CH3(ads) on (Al,Co)-terminated CoAl(110) with Al(CH3)(ads) already present at 6.6 nm⁻², 0.91 nm² cell; rev-vdW-DF2 (remark: the layer rearranges into a higher form than its reference, and a lower one may exist); shortest bond from adsorbate C to surface Co 2.05 Å; longest C-H bond length within the adsorbate 1.11 Å
cyclic surface species cyclo[C(CCH2)CHCHCHCH] on the mixed cobalt/silicon-terminated CoSi2(110) face; rev-vdW-DF2; shortest bond from adsorbate C to surface Co 2.06 Å; shortest bond from adsorbate C to surface Si 1.88 Å; longest C-C bond length within the adsorbate 1.52 Å